Computed values

BeCd2Zn5Se8 (R3m) | DFT (PBEsol) | frequency of the lowest Γ-point optical mode (negative values denote imaginary frequencies): 21.83 cm^-1
Ga2Cu2Te3S (C2) | hybrid DFT (HSE06) | cell volume per atom: 25 Å³ per atom
InGaBAlAs4 (Pm), on the lattice of InGaBAlP4 | hybrid DFT (HSE06) | computed energy band gap: 0.7 eV
RhMo2Nb3 (P4/mmm) | DFT-LDA | density of electronic states g(E) within roughly 0.2 eV on either side of the Fermi level: 0.702 states/eV per atom
SnGe3Si6 (R3m), +1.2% biaxial strain in the (0001) plane | hybrid DFT (HSE06) | computed energy band gap: 0.7 eV
Au3Ir (Pm-3m) | SevenNet-0 (machine-learned potential) | incompressibility: 164 GPa
Ga3In2AsSb4 (R3m) | PET-OMat-S+D3(BJ) (machine-learned potential) | incompressibility: 48 GPa
AlB4N5 (R3m), at 5 GPa | DFT (r2SCAN) | lattice parameter a: 2.658 Å | c-axis lattice parameter: 32.72 Å | D_calc: 3.491 g/cc | ⟨dNN⟩: 1.563 Å | minimum distance from B to its nearest neighbors: 1.521 Å | distance from B to its farthest first-shell neighbor: 1.623 Å
CsAu2Cl2I (P21/m) | DFT (r2SCAN) | E_form: -0.8 eV/atom
In2Zn6N (Fm-3m) | DFT (PBEsol) (remark: doubtful: the k-mesh, or the interpolation on it, may be too coarse) | density of electronic states g(E) within roughly 0.2 eV on either side of the Fermi level: 0.231 states/eV per atom
TaV2Ge6 (C222) | PET-OMat-S (machine-learned potential) | cell volume per atom: 15 Å³ per atom
LaBa3 (Pmm2), on the lattice of Ba3Sr | hybrid DFT (HSE06) | computed energy band gap: 0.0 eV
Zn4S2SeTe (Pm) | DFT (PBEsol) | computed Eg^dir: 0.906 eV
Sn3Si2Ge2C3 (Cm) | r2SCAN+D3(BJ)-ATM | computed energy band gap: 0.0 eV
In3BN4 (P-43m) | SevenNet-0 (machine-learned potential) | cell volume per atom: 13 Å³ per atom
SnPt3S6Se2 (P3m1) | MACE-MPA-0+D3(BJ) (machine-learned potential) | incompressibility: 51 GPa
SnCaSr2Se4 (P2/m) | DFT (r2SCAN) | average ε∞: 6.412 | long-wavelength index of refraction (isotropic average): 2.532
InScY2N4 (Cmmm), -3% uniaxial strain along [010] | optB88-vdW | cell volume per atom: 14 Å³ per atom
MgNb2Rh3 (P4/mmm) | hybrid DFT (HSE06) | incompressibility: 178 GPa
SnCa2Te3 (Immm) | DFT (PBEsol) (remark: without LO-TO splitting) | highest Γ-point phonon frequency: 179 cm^-1
BiAg5Ba2S6 (C2/m) | PET-MAD-S 1.6+D3(BJ) (machine-learned potential) | incompressibility: 56 GPa
HgRb2Se (Fm-3m) | PET-MAD-S 1.6 (machine-learned potential) | E_form: -0.9 eV/atom
Ir7Ti (Fm-3m) | DFT (r2SCAN) | cell volume per atom: 14 Å³ per atom
ZrSr6O8 (Fm-3m) | SCAN+rVV10 | E_form: -3.3 eV/atom